DFT-LDA gives a neutral native Cs interstitial (Cs<sub>i</sub>) in cubic perovskite cesium cadmium trichloride (40-atom cell, from the pure elements) (remark: doubtful: it includes the strain energy of another functional's geometry) an E<sub>form</sub> of -0.9 eV.
r2SCAN+D4 predicts that a neutral missing Au atom (V<sub>Au</sub>) in Sr<sub>2</sub>AuSb (space group Fm-3m) (32-atom cell, from the pure elements) has an E<sub>form</sub> of 1.1 eV.